At the DFT (r2SCAN) level, Lu3Os (Pnma, no. 62) shows a compression modulus of 78 GPa.
According to DFT (r2SCAN), TiNb2AlB8 (P6/mmm, no. 191) has a compression modulus of 251 GPa.
According to r2SCAN+U, beta-NiUO4 has a compression modulus of 121 GPa.
At the r2SCAN+rVV10 level, InAsTe3 (P21/m, no. 11) shows a compression modulus of 32 GPa.